Calculated properties

(111)-oriented Si surface capped with H atoms, reaction SiHCl3(g) + H* → SiHCl2* + HCl(g) (exchange with a surface group; the two bonds swap partners) at a surface Si atom, 1.15 nm² supercell / HSE06-D3(BJ)//r2SCAN+rVV10 with a ωB97M-V cluster correction (remark: not checked against measurements) / pre-reaction adsorption energy (negative = energetically favorable) -0.34 eV / ΔE_rxn (separated reactants → separated products) 0.53 eV / reaction energy ΔE_r before product desorption, referenced to the separated reactants 0.32 eV / energy of desorption of the volatile reaction product 0.21 eV
α-cristobalite SiO2(101) surface with 4.9 single silanol groups/nm², reaction O-TaCl4* + H → O-TaCl3* + HCl (ligand's removal by a hydrogen atom; following O-H* + TaCl5 → O-TaCl4* + HCl; the grafted Ta is bonded to one O and one OH of the surface), 1.63 nm² supercell / RPBE//r2SCAN+rVV10 (remark: not checked against measurements; no other adsorption site was searched) / pre-reaction adsorption energy (negative = energetically favorable) 0.04 eV